| crystal | system | functional | remark | result |
|---|---|---|---|---|
| loss of one H atom from adsorbed CHNH2 to the Ru(10-15) surface, leaving CNH2* and H* | - | rev-vdW-DF2 | - | C-H bond length in the transition state (breaking bond) 1.45 Å; ν‡ (magnitude of the imaginary frequency, fixed slab) 605 cm⁻¹; q_Bader(ads) at the TS -0.50 e; zero-point energy contribution to the forward activation barrier -0.16 eV |
| non-crystalline In–Ga–Zn oxide with [In]:[Ga]:[Zn] = 5:1:6 | Zn atom (bonded to 4 O; 3.58 Å from the defect) at an O vacancy holding one H (charge +1; as H on metal; the missing O was bonded to 1 In, 1 Ga and 1 Zn; nearest metals Ga at 1.8 Å, Zn at 2.0 Å, In at 2.5 Å, Zn at 3.3 Å and In at 3.8 Å) | r2SCAN meta-GGA | such values missed their lab check; a learned potential made the glass | electric quadrupole interaction constant C_Q(⁶⁷Zn) 16.3 MHz; electric-field-gradient (EFG) asymmetry η 0.63 |
| amorphous HfO2 film on a monolayer of MoS2 | O atom (bonded to 2 Hf at 1.92 to 1.97 Å with an angle of 136°; 6.6 Å into the amorphous HfO2 from the interface) in a stack | PBEsol ΔSCF on HSE06+D3(BJ) geometries | atoms' shifts narrowly missed their lab check; one small model of the interface | O 1s XPS peak shift towards higher binding energy from the average position inside the amorphous HfO2 -0.50 eV; O 1s binding-energy shift in the initial-state approximation, referenced to the mean line inside the amorphous HfO2 layer -0.45 eV; final-state (relaxation) component of the O 1s chemical shift referenced to the mean peak position inside the amorphous HfO2 -0.05 eV |
| free pair of neutral indium and hafnium atoms | lowest state found, head-on (180° c.m. scattering), c.m. energies | scalar-relativistic MP2 | not checked against measurements; lacks spin-orbit coupling, which matters here | distance of closest approach r_0 at E = 30 eV 1.526 Å; distance of closest approach r_0 at E = 100 eV 1.224 Å |
| Si-Ge bond breaking by H2O in the water-solvated Si(GeH3)2(OH)-GeH3 cluster model of SiGe | alternative direct route with no adduct rather than the lowest route found, in neat water with 3 additional explicit waters | ωB97M-V/SMD//B3LYP-D4 | this method missed its lab check; ωB97M-V's barriers for Ge and SiGe are far above those from measured etch rates | Gibbs free energy barrier at 25 °C (largest rise from the reactants or any preceding minimum) 95.7 kJ mol⁻¹ |
| gas-phase dissociative electron attachment e⁻ + Zr(SiH3)(OMe)3 → Zr(OMe)3⁻ + SiH3 | - | r2SCAN-D4//ωB97X-D3(BJ) | not checked against measurements | thermodynamic threshold (T = 0 K) 2.31 eV |
| reaction Ni(EtCp)2(g) + 3 Al(N(CH3)2)3(g) → NiAl3(s) + 2 cyclo[C(CHCH3)CHCHCHCH](g) + 9 CH3NCH2(g) + 11/2 H2(g) | - | ωB97M-V with measured sublimation enthalpies and rev-vdW-DF2's formation energy of the solid | this method missed its lab check | enthalpy change of the reaction at 298 K 12.69 eV |
| amorphous SiO2 capacitor with W(110) electrodes and 1.8 excess O atoms per nm² | Si atom (bonded to 3 O at 1.66 to 1.78 Å and 1 W at 2.56 Å; 2.2 Å into the amorphous SiO2 from the electrode's outer plane) in a stack | PBEsol ΔSCF on r2SCAN geometries | atoms' shifts narrowly missed their lab check; one small model of the interface; the stack has a lower, rebuilt form; the shift's zero is unsure by a few tenths of an eV; the frozen core made Si's shifts 12% too large in test molecules | ΔBE(Si 2p) vs. the mean in amorphous SiO2 at 3–5.5 Å from the metal -1.86 eV; initial-state shift of the silicon 2p binding energy from its average in the amorphous SiO2 at distances of 3 to 5.5 Å from the metal -0.75 eV; final-state (relaxation) component of the Si 2p chemical shift referenced to the mean peak position in amorphous SiO2 at 3 to 5.5 Å from the metal -1.11 eV |